PBE0-D3(BJ)//ωB97X-D3(BJ) predicts that the gas-phase dissociative electron attachment e⁻ + GaH(NMe2)2 → GaH(NMe2)⁻ + NMe2 (remark: not checked against measurements) has a 0 K thermochemical threshold energy of 1.78 eV. HISS gives a vacancy of Al in α-Al2O3 (R-3c) (net spin 3 μB at charge +2 and 2 μB at charge +1) (remark: the same atoms are lower as another defect; such barriers missed their lab check, and real ones can be far lower) a ΔEb for hole capture, q = +1 (classical, from potential energy curves along the configuration coordinate) of 0.02 eV and a Marcus barrier for hole capture in charge state +1 of 0.02 eV.